Computed values

## tellurium(001) surface in Pm-3m, d_slab = 12.8 Å
PET-OMAD-S (machine-learned potential) results
surface energy: 0.1 J/m2

## chalcopyrite BeSiN2 in I-42d, (110) surface, 5.8 Å film
SevenNet-0 (machine-learned potential) results
surface energy: 2.2 J/m2

## tantala(010) surface in Cmmm, d_slab = 19.7 Å
AM05 results
surface energy: 0.7 J/m2

## TiNbSi2 in Immm, (010) surface, 8.9 Å film
DFT (PBEsol) results
surface energy: 1.5 J/m2

## Sn2CGe(100) surface in Pmn21, d_slab = 3.9 Å
CHGNet 0.3.0 (machine-learned potential) results
surface energy: 0.6 J/m2

## Hf2Ta3C5 in Immm, (010) surface, 4.5 Å film
DFT (PBEsol) results
surface energy: 2.1 J/m2

## In3NPAs(11-20) surface in P3m1, d_slab = 8.0 Å
DFT (PBE) results
remark: doubtful: it includes the strain energy of another functional's geometry
surface energy: 0.4 J/m2

## ordered GaAs0.4Sb0.6(100) surface in Imm2, d_slab = 4.2 Å
DFT (PBEsol) results
surface energy: 0.5 J/m2

## B1 rubidium chloride(001) surface, d_slab = 10.0 Å
r2SCAN meta-GGA results
surface energy: 0.1 J/m2

## D011 nickel trialuminide(010) surface, d_slab = 7.4 Å
EAM (force field) results
surface energy: 1.4 J/m2

## AgCuI2(11-20) surface in P3m1, d_slab = 10.8 Å
MACE-MPA-0 (machine-learned potential) results
surface energy: 0.0 J/m2

## fluorite-type lanthanum dihydride(110) surface in Fm-3m, d_slab = 9.9 Å
DFT (PBEsol) results
surface energy: 1.0 J/m2